[the Bethe-Salpeter equation (on r²SCAN's bands, from HSE06's gap)] strontium magnesium molybdenum nitride SrMg2MoN4 [No. 121], gap: HSE06: optical gap (first bright exciton, based on the HSE06 fundamental gap) = 2.97 eV
[the Bethe-Salpeter equation (on r²SCAN's bands, from HSE06's gap)] As2 I1 Li1 O3 [No. 150], gap: HSE06: optical gap (first bright exciton, based on the HSE06 fundamental gap) = 3.37 eV
[the Bethe-Salpeter equation (on r²SCAN's bands, from HSE06's gap)] Cl1 Na3 O1 [No. 221], gap: HSE06: optical gap (first bright exciton, based on the HSE06 fundamental gap) = 2.87 eV
[the Bethe-Salpeter equation (on r²SCAN's bands, from HSE06's gap)] F2 S3 Si1 Sr2 [No. 62], gap: HSE06: optical gap (first bright exciton, based on the HSE06 fundamental gap) = 4.01 eV
[the Bethe-Salpeter equation (on r²SCAN's bands, from HSE06's gap)] lithium copper vanadium sulfide Li2CuVS4 [No. 111], gap: HSE06: optical gap (first bright exciton, based on the HSE06 fundamental gap) = 1.79 eV
[the Bethe-Salpeter equation (on r²SCAN's bands, from HSE06's gap)] bismuth molybdenum oxide Bi6MoO12 [No. 148], gap: HSE06: optical gap (first bright exciton, based on the HSE06 fundamental gap) = 2.76 eV
[the Bethe-Salpeter equation (on r²SCAN's bands, from HSE06's gap)] BiPO4 [C2], gap: HSE06: optical gap (first bright exciton, based on the HSE06 fundamental gap) = 4.67 eV
[the Bethe-Salpeter equation (on r²SCAN's bands, from HSE06's gap)] O5 Se1 Ti1 [No. 14], gap: HSE06: optical gap (first bright exciton, based on the HSE06 fundamental gap) = 4.19 eV